Calculated properties

Crystal & Symmetry & Case & Method & Result \\
\hline
MgP3 & R-3m & keeping the AlP3 lattice & HSE06 & density of states within about 0.2 eV of the Fermi energy 0.255 states/eV per atom \\
L10 VIr & - & under biaxial strain of +1% in the (100) plane & OFR2 & density of states within about 0.2 eV of the Fermi energy 1.094 states/eV per atom; mean Fermi speed 4.419 10⁵ m/s; strain-induced change in total energy 4.642 meV atom⁻¹; mean in-plane stress σ∥ (positive = tensile) 5.679 GPa \\
MnCrAlB2 & C2/m & - & PET-OMat-S (machine-learned potential) & atomic volume 9.2 A^3/atom \\
Mg2Nb2O7 & C2/m & - & SCAN+rVV10 & harmonic mean of the directional hole effective masses 1.521 m₀ \\